Crystal; Space group; Case; Method; Theoretical minimum direct energy gap [eV]
ScAlN2; I41/amd; -4.5% biaxial strain in the (110) plane, other dimensions held; LDA; 0.494